DFT results

According to GLLB-SC, monoclinic Se$_2$S [P2$_1$] (-1.2% biaxial strain in the (001) plane) (remark: doubtful) has an electron effective mass of 0.68 m_0.
According to hybrid DFT (HSE06), wurtzite-kesterite Ag$_2$ZnSiS$_4$ (+1.5% uniaxial strain along [010]) has an electron effective mass of 0.23 m_0.